- ordered HgS₀.₈Te₀.₂ (I4̄m2, tetragonal), tellurium-site phosphorus, 1/5 substitution: PBEsol ΔE_sub 0.80 eV
- ordered Hf₀.₁₂₅Zr₀.₁₂₅Ti₀.₇₅Si (Cmmm, orthorhombic): WC (remark: doubtful: it includes the strain energy of another functional's geometry) E_mix (ref. HfTi₃Si₄ and ZrTi₃Si₄, both Pmmm) -0.003 meV atom⁻¹
- Sn₃CGe₂ (P3m1, trigonal): LDA (remark: doubtful) density of states within about 0.4 eV of the Fermi energy 0.160 states/eV per atom
- ordered Ba₀.₇₅Sr₀.₂₅FCl (I4mm, tetragonal): PBE formation energy -3.28 eV per atom
- Sr3P4 (Fdd2), (010) surface, 8.6 Å film: HSE06@PBE electron affinity (EA) 1.83 eV
- ordered Ta₀.₅Nb₀.₅N (P6̄m2, hexagonal), (112̄0) facet, 4.5 Å thin film: PBE density of states within about 0.2 eV of the Fermi energy 0.726 states/eV per atom
- Pt-Ni-Cu-Al compound Pt₂NiCuAl₅ (P3m1, trigonal), (112̄0) facet, 4.0 Å thin film: r2SCAN (remark: doubtful: it includes the strain energy of another functional's geometry) specific surface energy 1.41 J m⁻²
- alpha-lithium nitride, nitrogen-site selenium, +1% biaxial strain in the (0001) plane, 1/8 doping: PBE+D3 (remark: doubtful: it includes the strain energy of another functional's geometry) ΔE_sub -0.43 eV
- Fe-Co compound Fe₃Co (P4/mmm, tetragonal), cobalt-site manganese, 25% Mn-doped: PBEsol unit-cell edge length a 3.951 Å, c lattice constant 2.794 Å, ⟨dNN⟩ (dopant site, 8-fold coordination) 2.414 Å, volume change per atom -0.631 %
- silicon, (001) facet, d_slab = 10.9 Å, hydrogen termination: PBE excess energy per unit surface area vs. the bulk and free H₂ molecules 0.470 J m⁻²
- ordered Ga₀.₅Al₀.₅N (Pmc2₁, orthorhombic), (010) facet, 5.4 Å thin film: PBEsol ionization potential (IP) 5.87 eV
- Th2Cu (I4/mcm), (101) surface, 4.4 Å film: PBEsol work function φ 3.26 eV
- BiCuSeO (P4/nmm, tetragonal), selenium-site bromine, 1/8 substitution: PW91 (remark: doubtful: it includes the strain energy of another functional's geometry) ΔE_sub 0.07 eV
- tin carbide (P6₃mc, hexagonal), tin-site antimony (site 2 of 2), 1/16 substitution: r2SCAN (remark: doubtful: it includes the strain energy of another functional's geometry) ΔE_sub 1.71 eV
- ordered In₀.₂₅Al₀.₂₅Ga₀.₅P (Cm, monoclinic), (010) facet, 9.9 Å thin film: PBE ionization potential (IP) 5.45 eV
- chalcopyrite ZnSiAs2 (I-42d): PBEsol volume per atom 21.4 Å^3/atom
- ordered Sn₀.₂Si₀.₈C (R3m, rhombohedral), tin-site germanium, 1/4 substitution: PET-OMat-S+D3(BJ) (machine-learned potential) ΔE_sub -1.80 eV
- TiPtSi2 (Pmn21), (100) surface, 8.1 Å film: PBE specific surface energy 1.06 J m⁻²
- niobium chromium germanide (NbCrGe) (P6̄2m, hexagonal), (101̄0) facet, 5.8 Å thin film: PBEsol (remark: doubtful) mean nearest-neighbor separation 2.514 Å, slab thickness d between the centres of the outermost atoms 4.278 Å, shortest nearest-neighbor distance 2.355 Å
- ordered CdS₀.₇₅Se₀.₂₅ (P4̄3m, cubic), neutral missing selenium atom, 32-site supercell, all Δμ = 0 relative to the elemental phases: PBE+D3(BJ) (remark: doubtful: it includes the strain energy of another functional's geometry) formation energy E_f 2.89 eV
- Ga3AsSb2 (P3m1), neutral Sb-on-As antisite, 24-atom cell, from the pure elements: PBEsol (remark: doubtful: it includes the strain energy of another functional's geometry) formation energy E_f 0.14 eV
- scandium indium nitride (Sc₅InN₆) (C2/m, monoclinic): PBE volume per atom 11.8 Å^3/atom
- In₂GaP₂As (P3m1, trigonal): SevenNet-0 (machine-learned potential) volume per atom 25.5 Å^3/atom
- BaSrTi2O6 (I4mm), As substituting for O (5-fold site), 16.7% As: PBE (remark: doubtful: the moment doesn't fit the electron count, so bands are partly filled on this k-mesh) calculated largest spacing between adjacent energy levels near the Fermi level 0.563 eV, calculated gap between the highest occupied and lowest unoccupied levels 0.000 eV [experimental value: Ba0.5Sr0.5TiO3 (alloy, Pm-3m): optical gap = 3.2 eV (film, spin-coated at 8000 rpm on Si, annealed at 850 C, Tauc plot from reflectance)]
- ScSbSe₂Te (R3m, rhombohedral), 2D sheet, 2L: vdW-DF-cx (remark: doubtful) electron affinity (EA) 3.82 eV
- strontium disilicide (P3̄m1, trigonal), (112̄0) facet, 7.9 Å thin film: vdW-DF-cx (remark: doubtful: it includes the strain energy of another functional's geometry) specific surface energy 0.85 J m⁻²
- manganese bismuth (P6₃/mmc, hexagonal), (101̄0) facet, 3.7 Å thin film: PBEsol net magnetic moment μ 1.82 μB/atom
- In5P3Sb2 (Cm), neutral Sb vacancy (site 2 of 2), 30-atom cell, from the pure elements: PW91 (remark: doubtful: it includes the strain energy of another functional's geometry) formation energy E_f 1.41 eV
- zinc-blende Si₀.₅Ge₀.₅, (110) facet, d_slab = 7.9 Å, hydrogen termination: PW91 ionization potential (IP) 4.56 eV
- InSbSeSTe, 2D sheet: PBE+D3 (remark: doubtful: it includes the strain energy of another functional's geometry) formation energy -0.32 eV per atom
- Fe-Co-Ni compound Fe₅Co₄Ni (P4/mmm, tetragonal), (110) facet, 7.9 Å thin film: WC work function φ 4.66 eV
- Ge₄Si₃ (Cm, monoclinic): PBE0@PBE calculated largest spacing between adjacent energy levels near the Fermi level 1.567 eV, calculated gap between the highest occupied and lowest unoccupied levels 1.567 eV